Calculations on AlBNP (Pmm2) (-1% equibiaxial strain in (010)) with DFT-r2SCAN yield a lowest optical phonon at the zone centre (negative if imaginary) of 275.6 cm⁻¹. Calculations on SrYZn2Ga2 (P-3m1) with DFT-HSE06 yield a density of states within about 0.2 eV of the Fermi level of 0.330 states/eV per atom. Calculations on LiK₂BiF₆ (R3̄) with DFT-PBEsol yield an energy of formation of -2.66 eV per atom. With MACE-MPA-0 (machine-learned potential), we obtain for Hf₃NbCN₃ (P4/mmm) a volume of 11.6 Å³ per atom.